Computed values

- H-precovered (17.6 atoms/nm²), Si-terminated C54-TiSi2(111) with adsorbed H2, cell cross-section 1.36 nm^2: rev-vdW-DF2 (remark: this method missed its lab check on clean surfaces; the surface itself rearranges; the layer has a lower arrangement that the search missed; the search may have missed a lower arrangement of the layer; may include a further rebuilding of the surface) adsorption energy (negative values indicate binding) -0.05 eV, change in adsorption energy relative to the clean surface (positive = weaker binding) 0.00 eV
- WOCl4 adsorbed on bare monoclinic ZrO2(-111), coverage 0.75 per nm², intact: HSE06-D3//r2SCAN+rVV10 (remark: not checked against measurements; partly dissociated, with a bond stretched by over 18%) E_ads (negative for stable adsorption) -3.43 eV
- SiCl3F/ZrSi2(021) (c < a < b setting, Si-terminated): rev-vdW-DF2 (remark: this method missed its lab check) adsorption energy (negative values indicate binding) -0.35 eV, energy of formation from HF(g), SiH4(g), HCl(g) and H2(g) -3.99 eV
- Cl2 adsorbed on low-cristobalite SiO2(101) with a surface F density of 4.9 nm⁻², adsorbed without dissociation, 0.61/nm²: HSE06-D3//r2SCAN+rVV10 (remark: not checked against measurements) E_ads (negative for stable adsorption) -0.26 eV
- pyridine adsorbed on 4H-SiC(000-1), with one H on each top C atom, adsorbed without dissociation, 1.02/nm²: RPBE-D3//r2SCAN+rVV10 (remark: not checked against measurements) E_ads (negative for stable adsorption) -0.45 eV
- CH3I on Pt(111): rev-vdW-DF2 (remark: this method missed its lab check) adsorption energy (negative values indicate binding) -1.06 eV, formation energy taking CH4(g), HI(g) and H2(g) as reference states -0.40 eV
- PF3-precovered (3.7 nm⁻²), Si-terminated Mo3Si(110) with adsorbed SiH3N(CH3)2, cell cross-section 1.35 nm^2: RPBE//rev-vdW-DF2 (remark: the same calculation in rev-vdW-DF2 missed its lab check on clean surfaces; the layer rearranges into a higher form than its reference, and a lower one may exist) adsorption energy (negative values indicate binding) 0.40 eV, change in adsorption energy relative to the clean surface (positive = weaker binding) 1.51 eV
- AlCl on Rh(100): r2SCAN+rVV10//rev-vdW-DF2 (remark: the same calculation in rev-vdW-DF2 missed its lab check) adsorption energy (negative values indicate binding) -4.38 eV, formation energy w.r.t. Al(s) + HCl(g) + H2(g) -3.62 eV
- Ru(EtCp)2 adsorbed on bare In0.5Ga0.5As(110), adsorbed without dissociation, 0.51/nm²: ωB97M-V//r2SCAN+rVV10 (remark: the same calculation in r2SCAN+rVV10 missed its lab check; the alloy is an ordered stand-in) E_ads (negative for stable adsorption) -1.12 eV
- AlCpCl2 adsorbed on Al-terminated NiAl(100): rev-vdW-DF2 (remark: this method missed its lab check; an adsorbate's ring lies on the surface, and has nearly left its metal; some starts fell apart, so it may be short-lived) adsorption energy (negative values indicate binding) -3.23 eV, formation energy w.r.t. Al(s) + CH4(g) + HCl(g) + H2(g) 0.42 eV
- AlEt3 adsorbed on Si(100)-(2×1), with one F on each dimer atom, coverage 0.85 per nm², intact: HSE06-D3//r2SCAN+rVV10 (remark: not checked against measurements; counts from the monomer, though the vapour can be largely dimers; at best metastable, as a reacted form is lower in r2SCAN+rVV10) E_ads (negative for stable adsorption) -0.68 eV
- CH4 adsorbed on hydroxylated tetragonal SrTiO3(001), SrO-terminated, with 3.3 OH bridging two Sr and 3.3 lattice OH per nm², adsorbed without dissociation, 0.83/nm²: RPBE-D3//r2SCAN+rVV10 (remark: not checked against measurements; the real surface's reconstruction is left out; the surface is metastable, as it has a lower form) E_ads (negative for stable adsorption) -0.26 eV
- adsorption of SiH2I2 on bare hexagonal La2O3(0001), adsorbed without dissociation, 0.83/nm²: RPBE-D3//r2SCAN+rVV10 (remark: not checked against measurements; at best metastable, as a reacted form is lower in r2SCAN+rVV10) E_ads (negative for stable adsorption) -1.01 eV
- trisilylamine adsorbed on GaN(0001), with OH on three in four of the top Ga atoms and H2O on the rest, adsorbed without dissociation, 0.95/nm²: HSE06-D3//r2SCAN+rVV10 (remark: not checked against measurements; the slab has an unscreened polarization field; the surface is metastable, as it has a lower form) E_ads (negative for stable adsorption) -0.58 eV
- ethanethiol molecule adsorbed on the clean (110) surface of GaSb, adsorbed without dissociation, 0.63/nm²: RPBE-D3//r2SCAN+rVV10 (remark: the same calculation in r2SCAN+rVV10 missed its lab check) E_ads (negative for stable adsorption) -0.78 eV
- SiCl4 adsorbed on Si-terminated NbSi2(10-12) precovered with 9.1 Cl per nm², cell cross-section 1.53 nm^2: r2SCAN+rVV10//rev-vdW-DF2 (remark: the same calculation in rev-vdW-DF2 missed its lab check on clean surfaces; the surface itself rearranges; the layer rearranges into a lower form than its reference; the layer has a lower arrangement that the search missed; the search may have missed a lower arrangement of the layer; may include a further rebuilding of the surface) adsorption energy (negative values indicate binding) -0.39 eV, change in adsorption energy relative to the clean surface (positive = weaker binding) 0.02 eV